At the RPBE+D3 level, B1 CaO shows a calculated band gap E_g of 3.80 eV. Experimentally, it has a band gap of 6.9 eV (rocksalt).
At the optB88-vdW level, an ultrathin sheet of MnBi2Te4 [R-3m] (1 ML) shows a net magnetization of 0.71 μB per atom.
At the PBE level, the (110) surface of CrTaO4 [I41md] (9.3 Å film) shows an electron affinity of 5.13 eV.
At the r2SCAN level, Ag5SnPbO6 [P312] shows a DOS within ~0.4 eV of E_F of 0.116 states/eV per atom.
At the r2SCAN level, Cd substituting for Pd (4-fold site) in Pd2Si [Pnma] (1 in 16) shows a substitution energy of 2.56 eV.
According to rev-vdW-DF2, ordered GeS0.5Se0.5 [P21/m] has a unit-cell parameter a of 4.360 Å, a cell length b of 3.790 Å, a lattice parameter c of 10.79 Å, a density of 4.772 g/cm³, a mean nearest-neighbour (NN) spacing of 2.493 Å and a lattice parameter β (conventional cell) of 90.52 deg.
At the r2SCAN level, a neutral Si vacancy (site 2 of 6) in Si6Ge5Sn [P3m1] (36-atom cell, from the pure elements) (remark: doubtful) shows a defect formation enthalpy ΔH_f of 0.47 eV.
According to r2SCAN, Cl_Br in a sheet of ordered YCI0.5Br0.5 (1 out of 4) has a DOS within ~0.4 eV of E_F of 0.248 states/eV per atom.
According to PBEsol, Se_Sb (next to 3 B and 1 Ga) in GaBSb2 [R3m] (1 out of 14) has a DOS within ~0.4 eV of E_F of 0.160 states/eV per atom.
At the r2SCAN level, Sb_Te in alpha-GeTe (doped at 1 in 16, biaxially strained by +1.6% in the (0001) plane) shows a calculated energy gap between occupied and unoccupied states of 0.000 eV.
At the PBEsol level, N substituting for S (5-fold site) in a sheet of Sb4S3Te3 (1 in 6) (remark: doubtful: it includes the strain energy of another functional's geometry) shows a substitution energy of 2.99 eV.
At the vdW-DF-cx level, the (0 0 1) facet of ordered Ge0.25Si0.75 [C2/m] (H-terminated 13.4 Å slab) shows an ionization potential of 4.79 eV.
According to PBEsol, ZrCrCN [P3m1] has a net magnetization of 0.41 μB per atom.
At the PBEsol+D3(BJ) level, the (0 1 0) facet of In2GaAl3P3As3 [Cm] (18.2 Å thick) shows an electron affinity of 4.18 eV.
According to PBE, the (1 1 0) facet of CrSi2 [I4/mmm] (8.6 Å thick) (remark: doubtful) has a DOS within ~0.2 eV of E_F of 0.699 states/eV per atom.
According to PET-MAD-S 1.6 (machine-learned potential), Pb_Al in MoAlB [C2/c] (1 out of 10) has a substitution energy of 3.19 eV.
At the PBE+D3 level, Ga2AlAs3 [Imm2] (remark: doubtful: it includes the strain energy of another functional's geometry) shows an enthalpy of formation of -0.39 eV/atom.
According to PBE, ordered Hf0.5Zr0.5C [R-3m] ((0001) biaxial strain ε = +1% (a {111} plane of the underlying cubic structure)) has a DOS within ~0.4 eV of E_F of 0.157 states/eV per atom.
At the LDA level, the (0 0 1) facet of pseudobrookite-type Ti3O5 (4.9 Å thick) shows an electron affinity of 4.28 eV.
According to r2SCAN, Va_N^× (site 5 of 8) in GeSi2N4 [Pm] (28-atom supercell) has a mean outward relaxation of the nearest neighbours around the defect of -0.009 Å and a largest displacement magnitude among host-lattice atoms of 0.051 Å.
According to LDA, ordered Mg0.75Zn0.25S [P-1] has a calculated band gap E_g of 1.50 eV.
According to MACE-MPA-0+D3(BJ) (machine-learned potential), Mg_Zn^× in ordered Mg0.5Zn0.5Se [R-3m] (28-atom cell, chemical potentials of the pure elements) has a defect formation enthalpy ΔH_f of -1.79 eV.
According to LAK, Ge6SnC [Cm] has a DOS within ~0.4 eV of E_F of 0.044 states/eV per atom.
At the r2SCAN+D3(BJ) level, Va_Ga^× (site 2 of 2) in γ-GaSe (-1.5% biaxial (0001) strain, 28-atom supercell, Se-rich conditions) (remark: doubtful: it includes the strain energy of another functional's geometry) shows a defect formation enthalpy ΔH_f of 1.37 eV.
At the PET-OMat-S (machine-learned potential) level, CoCu [R-3m] shows a Voigt–Reuss–Hill shear modulus of 70.24 GPa, a polycrystalline Young's modulus (Hill) of 185.1 GPa, a C11 of 305.2 GPa, a C12 of 137.3 GPa, a C13 of 87.25 GPa and a C33 of 292.2 GPa.
At the r2SCAN level, In_Ga (site 4 of 4) in Ga2BP3 [Pm] (1 out of 8) (remark: doubtful: it includes the strain energy of another functional's geometry) shows a substitution energy of 1.17 eV.
At the PBEsol level, the (11-20) facet of Pt2NiCuAl5 [P3m1] (8.1 Å thick) shows a work function Φ of 4.60 eV.
According to PBEsol, MgPbZr2S6 [Pm] has a unit-cell parameter a of 4.325 Å, a cell length b of 9.962 Å and a lattice parameter c of 6.294 Å.
According to MEAM (force field), SiC3 [P-4m2] has a volume per atom of 7.0 Å³ per atom.
At the LAK level, Al_As^× in Al3As2Sb [I-4m2] (30-atom cell, chemical potentials of the pure elements) (remark: doubtful: it includes the strain energy of another functional's geometry) shows a defect formation enthalpy ΔH_f of 3.84 eV.
According to PBE, Y4Ni3PtSb4 [P-43m] has a Voigt–Reuss–Hill shear modulus of 52.43 GPa, a polycrystalline Young's modulus (Hill) of 132.2 GPa, a highest Γ-point phonon frequency of the simulation cell of 206.7 cm^-1, an energy relative to the composition-weighted average of YNiSb and YPtSb in their F-43m forms of 9.540 meV per atom, a Hill-averaged Poisson ratio of 0.261 and a longitudinal sound speed in the polycrystalline material of 4.627 km s⁻¹.
At the PBE+D3(BJ) level, TiSTe [P3m1] shows a DOS within ~0.2 eV of E_F of 0.430 states/eV per atom and a mean Fermi speed of 3.270 10⁵ m/s.